Formula & Space group & System & Functional & Result \\
\hline
SnGeSSe & P21/m & free-standing 2D crystal, 2 layers & rev-vdW-DF2 & ⟨dNN⟩ 2.555 angstrom; vertical height h between the lowest and highest atoms 19.50 angstrom; mean layer spacing 11.28 angstrom \\
GaAlInN3 & P3m1 & (11-20) surface, 7.6 Å film & DFT (PBEsol) & ⟨dNN⟩ 2.039 angstrom; slab thickness between the outermost nuclei 6.577 angstrom; minimum nearest-neighbour distance 1.920 angstrom \\
Au2Al & - & (110) film, about 9 Å thick, with Be for the outermost Al & DFT-LDA & ⟨dNN⟩ 2.511 angstrom; vertical height h between the lowest and highest atoms 6.802 angstrom; separation between a replacement atom and the closest atom in the rest of the thin film 2.427 angstrom \\
SrSi2 & P4332 & (001) surface, 8.2 Å film & r2SCAN meta-GGA & ⟨dNN⟩ 2.596 angstrom; slab thickness between the outermost nuclei 6.893 angstrom; minimum nearest-neighbour distance 2.309 angstrom \\
rock-salt HfC & Fm-3m & (110) surface, 6.5 Å film & DFT (PBEsol) & ⟨dNN⟩ 2.158 angstrom; slab thickness between the outermost nuclei 4.668 angstrom; minimum nearest-neighbour distance 2.147 angstrom \\
AgAl3 (110) & P2/c & 14.3 Å film & DFT (PBE) & ⟨dNN⟩ 2.774 angstrom; slab thickness between the outermost nuclei 13.49 angstrom; minimum nearest-neighbour distance 2.659 angstrom \\
o-HfO2 (100) & Pca21 & 10.4 Å film & DFT (PBEsol) & ⟨dNN⟩ 1.994 angstrom; slab thickness between the outermost nuclei 10.11 angstrom; minimum nearest-neighbour distance 1.953 angstrom \\
W5Mo & Cmmm & (010) surface, 6.8 Å film & DFT (PBE) & ⟨dNN⟩ 2.697 angstrom; slab thickness between the outermost nuclei 4.369 angstrom; minimum nearest-neighbour distance 2.689 angstrom \\
hcp La (0001) & - & 18.2 Å film & DFT (PBE) & ⟨dNN⟩ 3.646 angstrom; slab thickness between the outermost nuclei 15.13 angstrom; minimum nearest-neighbour distance 3.629 angstrom \\
ZrTiAs2Br2 & P2/m & free-standing 2D crystal, 1 layer & PBE+D3(BJ) & ⟨dNN⟩ 2.586 angstrom; vertical height h between the lowest and highest atoms 3.397 angstrom; a-axis lattice constant 3.520 angstrom; unit-cell edge length b 6.359 angstrom \\
rock-salt ZrN (001) & Fm-3m & 4.6 Å film & DFT (PBE) & ⟨dNN⟩ 2.241 angstrom; slab thickness between the outermost nuclei 2.350 angstrom; minimum nearest-neighbour distance 2.241 angstrom \\
ZrSnSe4 & P2/m & sheet, 2 layers & PBE+D3(BJ) & ⟨dNN⟩ 2.695 angstrom; vertical height h between the lowest and highest atoms 9.293 angstrom; mean layer spacing 6.083 angstrom \\
BaSi (001) & Cmcm & 10.2 Å film & DFT (PBEsol) & ⟨dNN⟩ 2.871 angstrom; slab thickness between the outermost nuclei 8.857 angstrom; minimum nearest-neighbour distance 2.376 angstrom \\
ordered In0.6Ga0.4As (010) & Cm & 8.5 Å film & DFT (PBE) & ⟨dNN⟩ 2.537 angstrom; slab thickness between the outermost nuclei 7.053 angstrom; minimum nearest-neighbour distance 2.463 angstrom \\
ZrTi2N3 (10-10) & P-3m1 & 10.6 Å film & r2SCAN meta-GGA & ⟨dNN⟩ 2.054 angstrom; slab thickness between the outermost nuclei 9.466 angstrom; minimum nearest-neighbour distance 1.948 angstrom \\
WC-type MoN (11-20) & P-6m2 & 7.2 Å film & DFT (PBE) & ⟨dNN⟩ 2.122 angstrom; slab thickness between the outermost nuclei 5.620 angstrom; minimum nearest-neighbour distance 2.073 angstrom \\
ordered In0.5Ga0.5Se & P3m1 & free-standing 2D crystal, 3 layers & PBE+D3(BJ) & ⟨dNN⟩ 2.571 angstrom; vertical height h between the lowest and highest atoms 21.41 angstrom; mean layer spacing 8.144 angstrom \\
MoPt2-type VPt2 (010) & - & 7.6 Å film & DFT (PBE) & ⟨dNN⟩ 2.651 angstrom; slab thickness between the outermost nuclei 5.747 angstrom; minimum nearest-neighbour distance 2.605 angstrom \\
ilmenite MgTiO3 (0001) & - & 18.7 Å film & DFT (PBE) & ⟨dNN⟩ 1.886 angstrom; slab thickness between the outermost nuclei 17.33 angstrom; minimum nearest-neighbour distance 1.754 angstrom \\
Ni3C & R-3c & (10-10) surface, 3.9 Å film & DFT (PBEsol) & ⟨dNN⟩ 1.800 angstrom; slab thickness between the outermost nuclei 2.640 angstrom; minimum nearest-neighbour distance 1.770 angstrom \\
NiWO4 (001) & P2/c & 9.8 Å film & DFT (PBEsol) & ⟨dNN⟩ 1.855 angstrom; slab thickness between the outermost nuclei 9.046 angstrom; minimum nearest-neighbour distance 1.777 angstrom \\
ordered W0.8Mo0.2 & - & film with its surfaces parallel to the (100) planes, about 13 Å thick ({211} on the underlying cubic axes), with Ru for the outermost W & DFT (PBEsol) & ⟨dNN⟩ 2.598 angstrom; vertical height h between the lowest and highest atoms 10.88 angstrom; separation between a replacement atom and the closest atom in the rest of the thin film 2.510 angstrom \\
rock-salt BaTe (110) & Fm-3m & 4.9 Å film & DFT (PBEsol) & ⟨dNN⟩ 3.281 angstrom; slab thickness between the outermost nuclei 2.405 angstrom; minimum nearest-neighbour distance 3.281 angstrom \\
TiMoN2 (10-10) & P-3m1 & 7.4 Å film & DFT (PBEsol) & ⟨dNN⟩ 2.069 angstrom; slab thickness between the outermost nuclei 6.121 angstrom; minimum nearest-neighbour distance 1.984 angstrom \\
Mo3WSi8 & Immm & (010) surface, 7.8 Å film & DFT (PBEsol) & ⟨dNN⟩ 2.522 angstrom; slab thickness between the outermost nuclei 6.292 angstrom; minimum nearest-neighbour distance 2.504 angstrom \\
ordered Sn0.5Ge0.5Te (110) & P4/mmm & 9.2 Å film & DFT (PBEsol) & ⟨dNN⟩ 2.934 angstrom; slab thickness between the outermost nuclei 6.114 angstrom; minimum nearest-neighbour distance 2.788 angstrom \\
MgAg2Cd & Fm-3m & (110) surface, 7.0 Å film & DFT (PBEsol) & ⟨dNN⟩ 2.834 angstrom; slab thickness between the outermost nuclei 4.886 angstrom; minimum nearest-neighbour distance 2.812 angstrom \\
CdS (10-10) & P63mc & 3.6 Å film & DFT (PBE) & ⟨dNN⟩ 2.467 angstrom; slab thickness between the outermost nuclei 2.321 angstrom; minimum nearest-neighbour distance 2.466 angstrom \\
rock-salt CaTe & Fm-3m & (110) surface, 15.6 Å film & DFT (PBEsol) & ⟨dNN⟩ 3.097 angstrom; slab thickness between the outermost nuclei 13.54 angstrom; minimum nearest-neighbour distance 3.022 angstrom \\
rock-salt LaTe (001) & Fm-3m & 16.2 Å film & DFT (PBE) & ⟨dNN⟩ 3.186 angstrom; slab thickness between the outermost nuclei 13.46 angstrom; minimum nearest-neighbour distance 3.101 angstrom \\
Nb3Co8 (100) & C2/m & 12.0 Å film & DFT (PBE) & ⟨dNN⟩ 2.487 angstrom; slab thickness between the outermost nuclei 11.26 angstrom; minimum nearest-neighbour distance 2.417 angstrom \\
HfMoCN (11-20) & P3m1 & 5.9 Å film & DFT-LDA & ⟨dNN⟩ 2.055 angstrom; slab thickness between the outermost nuclei 4.560 angstrom; minimum nearest-neighbour distance 1.970 angstrom \\